Calculated properties

r2SCAN meta-GGA predicts that Na6FeS4 (space group P63mc) has a Fe–S nearest-neighbor distance of 2.35 Å and a Na–S nearest-neighbor distance of 2.74 Å.
r2SCAN+rVV10 gives rhombohedral Ge3Te4 (space group R-3m) a compression modulus of 38 GPa.